crystal  system  theory  remark  result
the reaction MoO2Cl2* → MoOCl2* + O* on Mo(321) precovered with 5.4 Al per nm²  1.11 nm² cell  harmonic transition-state theory on r2SCAN+rVV10//rev-vdW-DF2  the same calculation in rev-vdW-DF2 missed its lab check on clean surfaces' barriers; may be too fast, as any rise to the separated fragments isn't counted  log10 of the reactive sticking coefficient at 300 °C 0.0
*RuCl2(CO)3 → *RuCl(CO)3 + *Cl on CH3*-precovered Ru(0001), 3.9 CH3* nm⁻²  supercell area of 1.02 nm²  harmonic transition-state theory on rev-vdW-DF2  this method missed its lab check on clean surfaces' barriers; may be too fast, as any rise to the separated fragments isn't counted  log₁₀ of the reaction probability per gas-surface collision at 300 °C, without blocking by the layer 0.0
*HCOOH → *HCOO + *H on PF3*-precovered Ir(111), 2.9 PF3* nm⁻²  supercell area of 1.03 nm²  harmonic transition-state theory on r2SCAN+rVV10//rev-vdW-DF2  the same calculation in rev-vdW-DF2 missed its lab check on clean surfaces' barriers; any barrier to entering the layer is left out  log₁₀ of the reaction probability per gas-surface collision at 300 °C, without blocking by the layer 0.0
reaction chd* → cyclo[CH2CHCHCHCHCH]* + H* on Rh(111) precovered with 1.9 (EtCp) per nm²  1.57 nm² cell, chd: 1,3-cyclohexadiene  harmonic transition-state theory on RPBE//rev-vdW-DF2  any barrier to entering the layer is left out; may be too fast, as any rise to the separated fragments isn't counted  log₁₀ of the reaction probability per gas-surface collision at 300 °C, without blocking by the layer -6.6